First-principles data

ordered AlSb0.125As0.875 in F-43m, #216, Mo interstitial (Mo(i)), ordered phase of the alloy | DD-RSH-CAM (remark: a lower state may be missing; this method missed its lab check on levels) | E_ZPL (hole capture, initial charge 0) 1.02 eV | relaxation energy for hole capture in charge state 0 0.20 eV | mean phonon energy of the q → q + 1 hole-capture transition with q = 0 35 meV | HR factor S, lower limit (h⁺ capture, charge state 0) 5.8 | classical nonradiative hole-trapping barrier (defect charge 0 before capture) 0.83 eV | luminescence peak if a centre of charge 0 captures a hole radiatively 0.82 eV
MgZn3Se4 in P-43m, Mo on Zn's site, an ordered alloy | DD-RSH-CAM | E_ZPL (hole capture, initial charge 0) 1.86 eV | relaxation energy for hole capture in charge state 0 0.40 eV | mean phonon energy of the q → q + 1 hole-capture transition with q = 0 26 meV | HR factor S, lower limit (h⁺ capture, charge state 0) 15.1 | classical nonradiative hole-trapping barrier (defect charge 0 before capture) 1.36 eV | luminescence peak if a centre of charge 0 captures a hole radiatively 1.47 eV
zinc-blende BP in F-43m, Li on B's site | DD-RSH-CAM | E_ZPL (hole capture, initial charge -2) 1.21 eV
zinc blende AlSb, substitutional Nb impurity at the Al site (Nb(Al)) | DD-RSH-CAM | E_ZPL (hole capture, initial charge -1) 1.35 eV | relaxation energy for hole capture in charge state -1 0.75 eV | luminescence peak if a centre of charge -1 captures a hole radiatively 0.59 eV | emission FWHM at 300 K for hole capture in charge state -1 0.47 eV
ordered GeSe0.25S0.75 in P-1, #2, substitutional C impurity at the Ge site (C(Ge)), at the 2i position of the ordered alloy, a site surrounded by 2 S and 1 Se atoms at 2.47 Å on average | HSE06 | ZPL position for electron capture by a center of charge +1 0.86 eV
rhombohedral BaTiO3, Mo interstitial (Mo(i)) | HSE06 (remark: a lower state may be missing; an unsure finite-size correction; a charge may not be stable; the guest may have taken a host atom's site; this method missed its lab check on levels) | E_ZPL (hole capture, initial charge +5) 2.11 eV | relaxation energy for hole capture in charge state +5 0.88 eV | luminescence peak if a centre of charge +5 captures a hole radiatively 1.24 eV | emission FWHM at 300 K for hole capture in charge state +5 0.63 eV
gamma-InSe in R3m, interstitial Cr | r2SCAN+rVV10 with HSE06 band edges (remark: a lower state may be missing; a charge may not be stable) | ZPL position for electron capture by a center of charge +2 0.93 eV | structural relaxation energy after a defect of charge +2 captures an electron 0.13 eV | mean phonon energy ħω for electron capture at q = +2 18 meV | lower bound to the Huang-Rhys S factor for electron capture at a centre in charge state +2 7.2 | classical barrier for nonradiative electron capture in the +2 charge state 1.26 eV | luminescence band width at 300 K for capture of an electron by the defect with charge +2 0.19 eV
ordered Ga0.125Al0.875N in Cm, #8, substitutional Ca impurity at the Ga site (Ca(Ga)), ordered phase of the alloy | HSE06 (remark: a lower state may be missing; not checked against measurements) | ZPL position for electron capture by a center of charge 0 4.21 eV | structural relaxation energy after a defect of charge 0 captures an electron 0.80 eV | mean phonon energy ħω for electron capture at q = 0 74 meV | lower bound to the Huang-Rhys S factor for electron capture at a centre in charge state 0 10.9 | classical barrier for nonradiative electron capture in the 0 charge state 3.61 eV | emission peak energy for radiative electron capture in charge state 0 3.40 eV
α-AlF3, substitutional Er impurity at the Al site (Er(Al)) | DD-RSH-CAM | ZPL position for electron capture by a center of charge +1 12.17 eV | structural relaxation energy after a defect of charge +1 captures an electron 2.83 eV | mean phonon energy ħω for electron capture at q = +1 58 meV | lower bound to the Huang-Rhys S factor for electron capture at a centre in charge state +1 49.2 | classical barrier for nonradiative electron capture in the +1 charge state 7.72 eV | emission peak energy for radiative electron capture in charge state +1 9.34 eV
BiSbTe3 in P2/m, Pd on Bi's site, an ordered alloy | r2SCAN+rVV10 with HSE06 band edges (remark: an unsure finite-size correction; this method missed its lab check on levels) | E_ZPL (hole capture, initial charge -3) 0.34 eV
2H-MoTe2 in P6_3/mmc, #194, Al interstitial (Al(i)) | HSE06 (remark: a lower state may be missing; may be too deep; this method missed its lab check on levels) | ZPL position for electron capture by a center of charge 0 0.80 eV | structural relaxation energy after a defect of charge 0 captures an electron 0.04 eV | emission peak energy for radiative electron capture in charge state 0 0.76 eV | luminescence band width at 300 K for capture of an electron by the defect with charge 0 0.11 eV
Ga7AlAs8 in F-43m, P on Al's site, an ordered alloy | r2SCAN with HSE06 band edges | ZPL position for electron capture by a center of charge +2 0.87 eV | structural relaxation energy after a defect of charge +2 captures an electron 0.20 eV | mean phonon energy ħω for electron capture at q = +2 22 meV | lower bound to the Huang-Rhys S factor for electron capture at a centre in charge state +2 8.9 | classical barrier for nonradiative electron capture in the +2 charge state 0.57 eV | luminescence band width at 300 K for capture of an electron by the defect with charge +2 0.25 eV